Simulation summary

* K<sub>5</sub>Li<sub>3</sub>O<sub>4</sub> (space group P-43m): DFT (r2SCAN) (remark: doubtful: the cell and its end members may not have kept one structure) excess enthalpy over a mechanical mixture of Fm-3m Li<sub>2</sub>O and Fm-3m K<sub>2</sub>O 337.9 meV atom⁻¹
* TaNb3Sn8 (space group P422): hybrid DFT (HSE06) atomic volume 22.1 Å³/atom
* HfZr<sub>3</sub>Se<sub>8</sub> (space group R-3m): HSE06+D3 electron effective mass m* 0.41 mₑ
* Nb<sub>4</sub>AsP<sub>3</sub> (space group Pm), neutral Nb vacancy (V<sub>Nb</sub>) (site 6 of 8), 32-site supercell, all Δμ = 0 relative to the elemental phases: DFT (r2SCAN) formation energy E<sub>f</sub> 4.40 eV